When Cr6FePt5 in Immm is calculated with PET-OMat-S (machine-learned potential), the lowest optical phonon at the zone centre (negative if imaginary) is 76.86 cm⁻¹.

We ran GW (G0W0@r2SCAN) on In2Ga3P4As in Cm (at 4 GPa) and found that its calculated smallest direct gap is 2.086 eV.

We ran GW (G0W0@PBE) on antifluorite Mg₂Ge and found that its calculated band gap is 0.53 eV. As measured, it has a band gap of 0.57 eV (CaF2 type, indirect, optical).

We ran r2SCAN+D3(BJ) on C₆H₈O₄ in P1, no. 1 (under 4 GPa) and found that its lattice constant a is 4.176 Å, its lattice constant b is 4.186 Å, its lattice constant c is 7.718 Å, its density is 1.811 g/cm³ and its mean distance to the nearest neighbour is 1.092 Å.